Computed values

Ni2InSb [Pmn21]
functional: DFT (PBE)
density of states within about 0.2 eV of the Fermi level: 0.379 states/eV per atom

NbPt2 [Immm], (010) surface, 6.0 Å film
functional: DFT (PBE)
density of states within about 0.2 eV of the Fermi level: 1.196 states/eV per atom

HfCoGa [P-62m], (10-10)-oriented surface, 6.0 Å thick film
functional: DFT (PBEsol)
density of states within about 0.2 eV of the Fermi level: 1.058 states/eV per atom

WC-type molybdenum phosphide, (11-20)-oriented surface, 9.6 Å thick film
functional: DFT (r2SCAN)
density of states within about 0.2 eV of the Fermi level: 0.810 states/eV per atom